Calculated properties

perovskite SrTiO3 with 1 Ti replaced by Ge in a supercell of 8 formula units, stress-free, space group R-3, pseudocubic axes a ≤ b ≤ c; LDA (remark: the same calculation in PBEsol on the r2SCAN+rVV10 structure missed its lab check; its symmetry isn't settled); high-frequency dielectric constant along a 6.03; high-frequency dielectric constant along b 6.03; ε^∞_cc 6.03
rutile TiO2/SnO2 (001) superlattice, 2 and 1 cation planes in turn, stress-free, space group P21/c, the ideal rutile cell's axes a ≤ b; PBEsol on r²SCAN+rVV10 geometries (remark: this method missed its lab check; the rutile cell can't hold a distortion that may lower it); high-frequency dielectric constant along a 6.14; high-frequency dielectric constant along b 6.20; ε^∞_cc 7.03
rutile TiO2 with 2 Ti replaced by In and 1 by Mo in a supercell of 8 formula units, lowest arrangement found, stress-free, space group Imm2, the ideal rutile cell's axes a ≤ b; LDA (remark: the same calculation in PBEsol on the r2SCAN+rVV10 structure missed its lab check); high-frequency dielectric constant along a 6.00; high-frequency dielectric constant along b 6.00; ε^∞_cc 6.74
Be-doped rock-salt MgO (2 Be replacing Mg in 16 formula units), one quasi-random cell, (111) film at +1% biaxial strain, space group P1, pseudocubic axes a ≤ b ≤ c; GGA-PBEsol (remark: the same calculation in PBEsol on the r2SCAN+rVV10 structure missed its lab check); high-frequency dielectric constant along a 3.21; high-frequency dielectric constant along b 3.21; ε^∞_cc 3.23
anatase-phase TiO2 doped with 1 Ti-site and 1 interstitial Zn per 8-formula-unit cell, lowest arrangement found, stress-free, space group P1, the ideal anatase cell's axes a ≤ b; r²SCAN+rVV10 (remark: not checked against measurements; from finite fields, so perhaps 2-3% low); high-frequency dielectric constant along a 5.78; high-frequency dielectric constant along b 5.52; ε^∞_cc 5.39
anatase TiO2 with 2 Y for Ti and 2 F for O in 8 formula units, lowest arrangement found, stress-free, space group P-1, the ideal anatase cell's axes a ≤ b; GGA-PBEsol (remark: the same calculation in PBEsol on the r2SCAN+rVV10 structure missed its lab check; the anatase cell is partly reconstructed); high-frequency dielectric constant along a 5.09; high-frequency dielectric constant along b 5.64; ε^∞_cc 5.35
TiO2 anatase, (100) film at +0.5% biaxial strain, space group Imma, the ideal anatase cell's axes; GGA-PBEsol (remark: the same calculation in PBEsol on the r2SCAN+rVV10 structure missed its lab check); high-frequency dielectric constant along a 6.92; high-frequency dielectric constant along b 6.80; ε^∞_cc 6.28
anatase-phase TiO2 with 1 Ca substituted for Ti and 2 H inserted interstitially in a cell of 8 formula units, lowest arrangement found, stress-free, space group P1, the ideal anatase cell's axes a ≤ b; LDA (remark: the same calculation in PBEsol on the r2SCAN+rVV10 structure missed its lab check); high-frequency dielectric constant along a 6.05; high-frequency dielectric constant along b 5.86; ε^∞_cc 5.49
rutile TiO2 with 1 Be for Ti and 1 O vacancy in 8 formula units, lowest arrangement found, stress-free, space group P1, the ideal rutile cell's axes a ≤ b; r²SCAN+rVV10 (remark: not checked against measurements; from finite fields, so perhaps 2-3% low); high-frequency dielectric constant along a 5.25; high-frequency dielectric constant along b 5.22; ε^∞_cc 5.98
(Be, F) co-doped rutile TiO2 with 1 Be replacing Ti and 2 F replacing O in 8 formula units, lowest arrangement found, stress-free, space group Cm, the ideal rutile cell's axes a ≤ b; LDA (remark: the same calculation in PBEsol on the r2SCAN+rVV10 structure missed its lab check); high-frequency dielectric constant along a 6.09; high-frequency dielectric constant along b 6.00; ε^∞_cc 7.30
Ruddlesden-Popper Sr5Ti4O13, (001) film clamped to the lattice of SrRuO3, space group Ccc2, the ideal Ruddlesden-Popper cell's axes a ≤ b; PBEsol on r²SCAN+rVV10 geometries (remark: this method missed its lab check; its symmetry isn't settled); high-frequency dielectric constant along a 5.85; high-frequency dielectric constant along b 5.85; ε^∞_cc 5.67
Sr3Ti2O7:Pb (Ruddlesden-Popper structure, 1 Pb in place of Sr per 2 f.u.), stress-free, space group P1, the ideal Ruddlesden-Popper cell's axes a ≤ b; r²SCAN+rVV10 (remark: not checked against measurements; from finite fields, so perhaps 2-3% low); high-frequency dielectric constant along a 5.38; high-frequency dielectric constant along b 5.33; ε^∞_cc 5.19